Computed values

Si dangling bond with N_3 back-bonding and an added F, near the Si3N4/GaN interface on the polar faces, 1.0 Å inside the a-Si3N4 layer, measured from interface 2 with the N-face (000-1) of GaN by hybrid DFT (HSE06) (remark: one site in one model; the site was built around H, so may be tight; a lower structure may be missing; not checked against measurements) -> energy gained by binding F, relative to interstitial F 4.7 Å into a-Si3N4, for EF at the GaN valence-band edge 3.48 eV, F binding energy (positive if bound) relative to interstitial F 4.7 Å into amorphous Si3N4, Fermi level at mid-gap of GaN 2.55 eV, F binding energy (positive if bound) relative to interstitial F 4.7 Å into amorphous Si3N4, Fermi level at the CBM of GaN 2.40 eV